Calculations on Ag11NaSb4O16 (P2, #3) with SevenNet-0 (machine-learned potential) (remark: doubtful: the cell and its end members may not have kept one structure) yield an energy of mixing from Ag3SbO4 and Na3SbO4 in the P4122 structure of -3.127 meV/atom.